Calculated properties

We ran r2SCAN+rVV10 on Ru_5 cluster on the clean W-terminated WC(0001) surface (minimum-energy configuration found, non-reacted with the surface) (remark: this method missed its lab check) and found that its cluster binding energy per atom vs. separated adatoms on the surface (positive = bound) is 0.35 eV, its formation energy per atom with respect to bulk metal is 0.35 eV, its E_b = (E_slab + n E_atom − E_cluster/slab)/n is 6.32 eV and its energy required to break up into separate 3- and 2-atom clusters on the surface is 0.82 eV.
We ran r²SCAN on interstitial H at the interfaces of SiO2 with both polar surfaces of 4H-SiC (0.3 Å into the amorphous SiO2 from interface 2, the C face, (000-1), of 4H-SiC against SiO2, bonded to 1 C + 1 Si at charge +1, bonded to 1 Si at charge -1) (remark: one site in one model; the same calculation in HSE06 missed its lab check) and found that its +1/0 CTL referenced to the 4H-SiC VBM is 1.12 eV.
When an O atom (of a hydroxyl; neighbours Ga at 1.95 Å (which has 5 O), Ga at 1.99 Å (6 O), Zn at 2.38 Å (5 O); H at 0.973 Å; 0.97 Å from the defect) at an O vacancy holding two H (charge +2; as one H on metal and a hydroxyl; the missing O was bonded to 4 In; nearest metals In at 2.0 Å, In at 2.3 Å, In at 2.4 Å, In at 2.7 Å and In at 3.6 Å) in a-InGaZnO (In:Ga:Zn = 2:1:1) is calculated with LAK ΔSCF on r2SCAN geometries (remark: a learned potential made the glass; without the cell's charged background, about 0.2 eV higher per unit of positive charge), the ΔBE(O 1s) relative to the O mean in the defect-free film is 2.27 eV.
We ran optB88-vdW//rev-vdW-DF2 on MoO2Br2* + SiH3* → MoO2Br* + SiH3Br* on Mo(110) (remark: this method puts whole depositions too far uphill) and found that its reaction energy with each species adsorbed separately is 0.98 eV.
When the reaction Si-C + H2 → Si-H + H-C of one molecule with one Si-C bond in amorphous SiOCN with 11% H (modelled as Si40O40N18C10H14) (at one 1.99 Å bond picked for a low transition state, with the attacked Si bonded to 2 O, 1 N and 1 C, and the leaving C to 4 Si at angles of 101°, 109° and 119° to the bond, in the product) is calculated with r2SCAN+rVV10 (remark: the glass is a bond-switching model), the Si(attacked)–C(leaving) distance is 3.25 Å, the Si–H distance (attacked atom to the molecule's attacking atom) is 1.46 Å, the interatomic distance between the reacting molecule's attacking H and the migrating H is 1.60 Å and the distance between the leaving C and the transferred H is 1.09 Å.
When aqueous Si-O scission with HF as the etching species (Si(OH)3-OSiH3 cluster for SiO2) (2 extra explicit H2O, [etchant] = 1 M, associative pathway) is calculated with ωB97M-V/C-PCM//B3LYP-D4 (remark: this method missed its lab check), the free energy of activation ΔG_act (25 °C, max. rise from reactants or any prior minimum) is 72.8 kJ mol⁻¹ and the log10 of the reaction rate per bond in 1/s from the Eyring equation at 25 °C with 1 M etchant is 0.0.
We ran PBEsol on HSE06 geometries on the V_{N}-H_{i} associate in sinoite (disilicon dinitride oxide) (charge -1, spin 1/2, about C1 symmetry, nucleus: Si with 1 O at 1.65 Å, 2 N at 1.75 to 1.77 Å and 1 Si at 2.52 Å, 3.11 Å from the atom with the most spin) (remark: this charge is never the stable one) and found that its N↑ − N↓ in the atom's Voronoi cell is 0.141 electrons.
We ran r2SCAN+rVV10 on Ti_{Cd} in wurtzite cadmium sulfide (P6_3mc) and found that its d_min(Ti–S), q = 0 is 2.45 Å and its off-center distance of the Ti dopant, charge state 0 is 0.03 Å.
When gas-phase NH⁺ formation via e⁻ + HNCO → CO + NH⁺ + 2e⁻ (parent molecule: isocyanic acid) is calculated with B2GP-PLYP-D3(BJ)//ωB97X-D3(BJ) (remark: this method's mean absolute error is over its lab check's limit; a ground state's spin is unsure), the 0 K thermochemical threshold energy is 17.32 eV.
When an isolated system of one neutral lanthanum atom and one neutral tantalum atom (for the lowest-energy unrestricted determinant found) is calculated with scalar-relativistic MP2 (remark: unlike r2SCAN's), the difference between the numbers of majority- and minority-spin electrons at 1.5 Å is 2, the difference between the numbers of majority- and minority-spin electrons at 1.6 Å is 2, the difference between the numbers of majority- and minority-spin electrons at 1.8 Å is 2, the difference between the numbers of majority- and minority-spin electrons at 2 Å is 0.00 and the difference between the numbers of majority- and minority-spin electrons at 2.2 Å is 0.00.
When Zn at the (10-12)[1-210] symmetric tilt grain boundary in hcp Ru (substituting for Ru, 2.92 solute atoms per nm²) is calculated with PBEsol + Landauer transport (remark: the same calculation in r2SCAN missed its lab check on pure metals' clean boundaries; may not be converged), the impurity-induced excess boundary resistance (resistance × area) is 0.031 fΩ m², the area-specific resistance is 0.575 fΩ m², the mean electron reflection probability is 49.9 % and the Landauer conductance per unit area is 0.8675 ×10¹⁵ S/m².
We ran transition-state theory with Eckart tunneling on ωB97M-V//ωB97X-D3(BJ) on the gas-phase protolysis IrF6 + CH3CH(CH3)OH → Ir(CH3CH(CH3)O)F5 + HF (remark: this method missed its lab check on rates; strong spin-orbit coupling is left out) and found that its common logarithm of the limiting high-pressure reaction probability per collision at 100 °C is -14.0, its common logarithm of the limiting high-pressure reaction probability per collision at 200 °C is -11.9, its common logarithm of the limiting high-pressure reaction probability per collision at 300 °C is -10.5 and its common logarithm of the limiting high-pressure reaction probability per collision at 400 °C is -9.4.
We ran optB88-vdW//rev-vdW-DF2 on Ti(NH2)I2(a) → Ti(NH2)I(a) + I(a) on TiN(100)-N/Ti (remark: the same calculation in rev-vdW-DF2 missed its lab check; the top lies below the separated reactants or products) and found that its forward activation barrier from the adsorbed reactant is 0.52 eV.
When single W atom on freestanding 1T-TiS2 monolayer with two S vacancies at nearest sites on opposite faces is calculated with rev-vdW-DF2 on r2SCAN+rVV10 geometries (remark: the same calculation in r2SCAN+rVV10 missed its lab check; the empty opening is metastable), the transition-state energy for penetration relative to the free atom is -4.80 eV and the transition-state energy for passing through the sheet, relative to an adatom on the pristine sheet is 1.32 eV.
We ran transition-state theory with Eckart tunneling on CCSD(T)//ωB97X-D3(BJ) on MoO2Br2 + SiH2 → MoO2(SiH2Br)Br (insertion, gas phase) (remark: the same calculation in ωB97M-V missed its lab check on rates; in ωB97M-V at 300 °C it's limited by collisions, so only an upper bound; overstated, as the saddle lies below the reactants; may be far slower at low pressure; its basis overbinds saddles with such heavy atoms, so the barrier is probably too low) and found that its log₁₀ of the rate coefficient in cm³ molecule⁻¹ s⁻¹ at 100 °C in the high-pressure limit is -9.4, its log₁₀ of the rate coefficient in cm³ molecule⁻¹ s⁻¹ at 200 °C in the high-pressure limit is -9.3, its log₁₀ of the rate coefficient in cm³ molecule⁻¹ s⁻¹ at 300 °C in the high-pressure limit is -9.3 and its log₁₀ of the rate coefficient in cm³ molecule⁻¹ s⁻¹ at 400 °C in the high-pressure limit is -9.2.
We ran LAK on r2SCAN geometries on an In atom (bonded to 5 O; 3.76 Å from the defect) at an O vacancy holding two H (charge +2; as one H on metal and a hydroxyl; the missing O was bonded to 4 In; nearest metals In at 2.1 Å, In at 2.3 Å, In at 2.6 Å, In at 2.6 Å and In at 3.3 Å) in a-InGaZnO (In:Ga:Zn = 4:2:3) (remark: such values missed their lab check, which had only other elements; a learned potential made the glass) and found that its ¹¹⁵In nuclear quadrupole coupling constant (C_Q) is -258 MHz.